La4PN2 (Cmcm); r2SCAN meta-GGA; partial DOS of La 5d states at EF per eV and La atom 0.67; partial DOS of La 4f states at EF per eV and La atom 0.076; partial DOS of P 3p states at EF per eV and P atom 0.057; partial DOS of N 2p states at EF per eV and N atom 0.065